compound & space group & system & theory & result \\
\hline
zinc-blende GaAs & F-43m & interstitial H, charge -1 & DFT-r2SCAN & Bader charge of Ga (one atom 1.7 Å from the defect's centre) 0.76 e; Bader charge of Ga (mean over 3 atoms 2.5 Å from the defect's centre) 0.70 e; Bader charge of As (mean over 6 atoms 2.9 Å from the defect's centre) -0.66 e; Bader charge of As (one atom 4.6 Å from the defect's centre) -0.62 e; Bader charge of Ga (mean over 4 atoms 4.7 Å from the defect's centre) 0.67 e \\
wurtzite gallium nitride & P63mc & H_i-H_i associate, charge 0, atom: Ga with 4 N at 1.93 to 1.99 Å, 1.9 Å from the defect & DFT-r2SCAN & Bader charge of Ga (ground state) 1.63 e; change in the Bader charge of Ga (from the perfect crystal) 0.02 e \\
β-gallium(III) oxide & - & In_Ga center, charge 0, on the Ga site with 6 O at 1.94 to 2.07 Å, atom: Ga with 6 O at 1.95 to 2.07 Å, 4.6 Å from the defect & DFT-r2SCAN & Bader charge of Ga (ground state) 2.00 e; change in the Bader charge of Ga (from the perfect crystal) 0.00 e \\
InGaZnO4 & P2/m & vacancy of O, Ga and Zn ordered in rows, charge +2, on the O site with 1 Ga at 1.94 Å and 3 In at 2.21 to 2.23 Å & DFT-r2SCAN & Bader charge of Ga (one atom 2.2 Å from the defect's centre) 1.86 e; Bader charge of O (one atom 2.3 Å from the defect's centre) -1.29 e; Bader charge of In (one atom 2.3 Å from the defect's centre) 1.91 e; Bader charge of In (mean over 2 atoms 2.4 Å from the defect's centre) 1.88 e; Bader charge of O (mean over 4 atoms 2.7 Å from the defect's centre) -1.28 e; Bader charge of O (one atom 2.9 Å from the defect's centre) -1.28 e \\